rVV10 gives Cu2CrS4 (I-42m) (remark: doubtful: the gap is so narrow that the bands may be inverted) a CBM effective mass of 1.55 m_e.
MS2 predicts that MgAs2 (Pna21) has a ΔHf of -0.36 eV/atom.
PBEsol predicts that GeSiO4 (Cmmm) (remark: without LO-TO splitting) has a highest Γ-point phonon frequency of 879 cm-1.
rVV10 gives As3P (P-1) a ΔHf of 0.04 eV/atom.
v2-sregTM predicts that ZnCd3Te4 (Pmm2) has a theoretical band gap Eg of 1.10 eV.
r2SCAN+D3(BJ) gives ScBrI2 (Cm) a lowest zone-center optical phonon frequency (negative if imaginary) of 29.91 cm-1.
PET-OMAD-S (machine-learned potential) predicts that Ti5Nb (P-62m) has an average volume per atom of 16.9 Å³ per atom.
WC predicts that NbRhPb (F-43m) has a theoretical Eg (direct) of 0.992 eV.
LAK gives Pb3SnO (Pm-3m) (in the unit cell of Ca3SnO) a N(E) within ~0.2 eV of EF of 0.164 states/eV per atom.
r2SCAN gives Mg2Cd2HgTe5 (Imm2) ((100) in-plane biaxial strain of -1.6%) an E_strained − E_unstrained of 3.444 meV/atom and a mean biaxial stress (tension positive) of -0.995 GPa.
PBEsol predicts that Ga2Te3 (I41md) ((001) in-plane biaxial strain of +0.75%) (remark: without LO-TO splitting) has a highest Γ-point phonon frequency of 250 cm-1.
TPSS predicts that L1₁-ordered PtCu (9 GPa) has an average volume per atom of 13.1 Å³ per atom.
PBEsol gives Ru3Al5 (Pmm2) a lowest zone-center optical phonon frequency (negative if imaginary) of 75.65 cm-1.
PET-OMAD-S (machine-learned potential) gives Na2InGaTe4 (I-4) a lowest zone-center optical phonon frequency (negative if imaginary) of 26.51 cm-1.
r2SCAN gives Sr3LaY3O9 (R3) (in the unit cell of Ba3LaY3O9) an ε(0) of 25.6.
PBEsol predicts that Y4PSbBi2 (P2/m) has a ΔHf of -1.16 eV/atom.
WC gives MnCuZn6 (P4/mmm) ((001) in-plane biaxial strain of +2%) a N(E) within ~0.2 eV of EF of 0.312 states/eV per atom and a maximum local spin moment of 3.203 Bohr magnetons.
PBEsol+D3(BJ) gives MgZn5S4Se2 (P3m1) ((0001) in-plane biaxial strain of -2%) an average volume per atom of 19.6 Å³ per atom.
r2SCAN predicts that YZrCu (P4/nmm) has a theoretical band gap Eg of 0.00 eV.
r2SCAN predicts that Zr3NbAg2 (P4/mmm) has an average volume per atom of 20.3 Å³ per atom.
PBEsol gives Ga4SiO8 (C2/m) (remark: without LO-TO splitting) a highest Γ-point phonon frequency of 841 cm-1.
PBEsol gives NiCo2Al3 (P4/mmm) an average volume per atom of 11.4 Å³ per atom.
HSE06 gives Hf2Ru3Ni (R-3m) (remark: doubtful: it includes the strain energy of another functional's geometry) a ΔHf of -0.40 eV/atom.
EAM (force field) gives Ti2AlAg (P4/mmm) an average volume per atom of 17.7 Å³ per atom.